First-principles data

At the MACE-MPA-0 (machine-learned potential) level, neutral C at an interstitial site (C<sub>i</sub>) in RuNbK<sub>2</sub>O<sub>6</sub> [Fm-3m, #225] (30 atoms per supercell, pure elements as reference) shows an E<sub>f</sub> of 2.37 eV.
At the DFT-PBEsol level, a neutral Ge-on-Si antisite in Ti2SiGe [Pmmm] (32-atom cell, from the pure elements) shows an E<sub>f</sub> of 0.08 eV.
According to DFT-HSE06, a neutral Ni-on-Ag antisite defect (Ni<sub>Ag</sub>) (site 7 of 8) in In<sub>5</sub>Ag<sub>8</sub>Ni [Pm, #6] (28 atoms per supercell, pure elements as reference) (remark: doubtful: it includes the strain energy of another functional's geometry) has an E<sub>f</sub> of 0.28 eV.
According to r2SCAN+SOC, a neutral missing Se atom (v<sub>Se</sub>) (site 1 of 5) in W<sub>3</sub>NbSe<sub>5</sub>Te<sub>3</sub> [Cm, #8] (24 atoms per supercell, pure elements as reference) (remark: doubtful: it includes the strain energy of another functional's geometry) has an E<sub>f</sub> of 3.29 eV.
According to PET-OMat-S (machine-learned potential), a neutral Al vacancy (site 3 of 4) in TiTaPt2Al4 [Pmm2] (32-atom cell, from the pure elements) has an E<sub>f</sub> of 2.19 eV.
According to rev-vdW-DF2, neutral H at an interstitial site (H<sub>i</sub>) in YCa<sub>6</sub>Se<sub>8</sub> [Fm-3m, #225] (30 atoms per supercell, pure elements as reference) (remark: doubtful: it includes the strain energy of another functional's geometry) has an E<sub>f</sub> of -0.22 eV.
At the GAM level, neutral interstitial Ag (Ag<sub>i</sub>) in Zn<sub>6</sub>Ag<sub>6</sub>Sr [C2/m, #12] (26 atoms per supercell, pure elements as reference) (remark: doubtful: it includes the strain energy of another functional's geometry) shows an E<sub>f</sub> of 3.48 eV.
At the DFT-HSE06 level, a neutral O vacancy (site 5 of 5) in Cu8O7 [I-4m2] (30-atom cell, Cu-rich) (remark: doubtful: it includes the strain energy of another functional's geometry) shows an E<sub>f</sub> of 0.04 eV.
According to r2SCAN+SOC, a neutral Cu-on-Ag antisite (12-fold site) in AgCu2 [C2/m] (36-atom cell, Ag-rich) (remark: doubtful: it includes the strain energy of another functional's geometry) has an E<sub>f</sub> of 0.31 eV.
According to r2SCAN+rVV10, a neutral missing Sn atom (v<sub>Sn</sub>) (4-fold site) in Sn<sub>3</sub>In<sub>3</sub>Au<sub>3</sub>Pd [P3m1, #156] (30 atoms per supercell, pure elements as reference) has an E<sub>f</sub> of 1.22 eV.
According to PET-MAD-S 1.6 (machine-learned potential), a neutral Te interstitial in CdHg2ZnTe4 [P1] (32-atom cell, from the pure elements) has an E<sub>f</sub> of 1.60 eV.
According to DFT-HSE06, neutral interstitial S (S<sub>i</sub>) in Hg<sub>4</sub>S<sub>2</sub>SeTe [Pmm2, #25] (32 atoms per supercell, pure elements as reference) (remark: doubtful: it includes the strain energy of another functional's geometry) has an E<sub>f</sub> of 1.03 eV.
According to mBEEF, neutral H at an interstitial site (H<sub>i</sub>) in IrCuGeS<sub>4</sub> [Imma, #74] (28 atoms per supercell, pure elements as reference) (remark: doubtful: it includes the strain energy of another functional's geometry) has an E<sub>f</sub> of 1.55 eV.
According to r2SCAN+rVV10, a neutral S-on-Ga antisite defect (S<sub>Ga</sub>) (site 7 of 8) in Ga<sub>8</sub>TeSe<sub>5</sub>S<sub>2</sub> [P3m1, #156] (48 atoms per supercell, pure elements as reference) (remark: doubtful: it includes the strain energy of another functional's geometry) has an E<sub>f</sub> of 2.60 eV.
According to SevenNet-l3i5 (machine-learned potential), a neutral missing O atom (v<sub>O</sub>) (site 3 of 3) in GeSi<sub>4</sub>O<sub>10</sub> [F222, #22] (30 atoms per supercell, pure elements as reference) has an E<sub>f</sub> of 5.54 eV.
According to DFT-PBEsol, a neutral missing O atom (v<sub>O</sub>) in LuRa<sub>2</sub>SbO<sub>6</sub> [Fm-3m, #225] (30 atoms per supercell, pure elements as reference) has an E<sub>f</sub> of 4.49 eV.
According to DFT-r2SCAN, a neutral C interstitial in Mg4IrCu [P4/mmm] (24-atom cell, from the pure elements) has an E<sub>f</sub> of 1.63 eV.
According to WC, a neutral Au-on-Cu antisite in CuAuSn [F-43m] (24-atom cell, from the pure elements) (remark: doubtful: it includes the strain energy of another functional's geometry) has an E<sub>f</sub> of 0.05 eV.
At the r2SCAN+SOC level, a neutral missing S atom (v<sub>S</sub>) in Zr<sub>4</sub>C<sub>2</sub>SbS [P-6m2, #187] (32 atoms per supercell, pure elements as reference) shows an E<sub>f</sub> of 4.56 eV.
At the PET-OMat-S (machine-learned potential) level, neutral interstitial Pt (Pt<sub>i</sub>) in Pt<sub>3</sub>TiSi<sub>6</sub> [P3m1, #156] (30 atoms per supercell, pure elements as reference) shows an E<sub>f</sub> of -0.35 eV.
According to DFT-PBEsol, a neutral In vacancy (site 3 of 3) in Pd4AuIn3 [P4/mmm] (32-atom cell, from the pure elements) (remark: doubtful) has an E<sub>f</sub> of 1.39 eV.
According to PET-OMat-S+D3(BJ) (machine-learned potential), a neutral missing Se atom (v<sub>Se</sub>) (site 2 of 2) in ZrSSe [Pmn2<sub>1</sub>, #31] (24 atoms per supercell, pure elements as reference) has an E<sub>f</sub> of 3.26 eV.
At the DFT-PBEsol level, a neutral missing Sn atom (v<sub>Sn</sub>) in SnSc<sub>3</sub>O [Pm-3m, #221] (35 atoms per supercell, pure elements as reference) shows an E<sub>f</sub> of 3.02 eV.
At the DFT-r2SCAN level, a neutral missing Ti atom (v<sub>Ti</sub>) (8-fold site) in Mo<sub>2</sub>Ti<sub>3</sub>Si<sub>3</sub> [Amm2, #38] (32 atoms per supercell, pure elements as reference) shows an E<sub>f</sub> of 2.54 eV.
At the DFT-r2SCAN level, neutral interstitial In (In<sub>i</sub>) in Ga<sub>6</sub>InP<sub>7</sub> [P1, #1] (28 atoms per supercell, pure elements as reference) (remark: doubtful) shows an E<sub>f</sub> of 4.70 eV.
At the DFT (LDA) level, neutral H at an interstitial site (H<sub>i</sub>) in Y<sub>5</sub>SbBi<sub>4</sub> [Immm, #71] (30 atoms per supercell, pure elements as reference) (remark: doubtful: it includes the strain energy of another functional's geometry) shows an E<sub>f</sub> of 0.62 eV.
At the DFT-PBEsol level, a neutral missing Au atom (v<sub>Au</sub>) (10-fold site) in Ag<sub>7</sub>Au<sub>4</sub> [P-6m2, #187] (in the gold-rich limit, using a cell of 33 atoms) shows an E<sub>f</sub> of 0.95 eV.
At the PET-OMat-S (machine-learned potential) level, neutral B at an interstitial site (B<sub>i</sub>) in Ir<sub>4</sub>Y<sub>2</sub>GeSi<sub>3</sub> [P-4m2, #115] (30 atoms per supercell, pure elements as reference) shows an E<sub>f</sub> of 1.20 eV.
At the DFT (LDA) level, a neutral missing N atom (v<sub>N</sub>) (site 3 of 5) in WNb<sub>6</sub>C<sub>2</sub>N<sub>5</sub> [P1, #1] (28 atoms per supercell, pure elements as reference) (remark: doubtful: it includes the strain energy of another functional's geometry) shows an E<sub>f</sub> of 5.19 eV.
At the DFT-r2SCAN level, a neutral missing C atom (v<sub>C</sub>) in TaTiCN [R3m, #160] (28 atoms per supercell, pure elements as reference) shows an E<sub>f</sub> of 1.63 eV.
At the DFT-HSE06 level, a neutral In-on-Y antisite defect (In<sub>Y</sub>) in ZrIn<sub>3</sub>Y<sub>3</sub>Te<sub>8</sub> [R-3m, #166] (30 atoms per supercell, pure elements as reference) (remark: doubtful: it includes the strain energy of another functional's geometry) shows an E<sub>f</sub> of 3.63 eV.
At the DFT-r2SCAN level, a neutral Ga-on-Mg antisite defect (Ga<sub>Mg</sub>) in Ga<sub>2</sub>Ir<sub>4</sub>ScMg [P4/mmm, #123] (32 atoms per supercell, pure elements as reference) shows an E<sub>f</sub> of -0.26 eV.